According to strained cells' levels (r2SCAN, without spin-orbit coupling), Li3BaYMg2Sb4 in P3m1 (temperature: 600, bands: hse06, carriers: electrons, doping: 19) has an electrons' deformation potential of 2.8 eV.

At the strained cells' levels (r2SCAN, without spin-orbit coupling) level, Ag1 Na1 Sb2 in P212121 shows an electrons' deformation potential of 1.0 eV.